[r2SCAN+rVV10] Mg2TeSe in Cm: rms displacement of Mg along the a axis at 298 K = 0.133 angstrom, b-axis RMS displacement of Mg at 298 K = 0.134 angstrom, Mg c-axis RMS displacement at 298 K = 0.135 angstrom, rms displacement of Te along the a axis at 298 K = 0.127 angstrom, b-axis RMS displacement of Te at 298 K = 0.128 angstrom, Te c-axis RMS displacement at 298 K = 0.126 angstrom